Calculated properties

Mn<sub>2</sub>Pt<sub>3</sub>Al [P4mm, #99], in the Mn<sub>2</sub>Au<sub>3</sub>Al lattice; mBEEF; electronic density of states near the Fermi level (within about 0.2 eV): 0.580 states/eV per atom; spin polarization around the Fermi energy: -11.88 %; largest local spin magnetic moment μ<sub>spin</sub>: 4.124 Bohr magnetons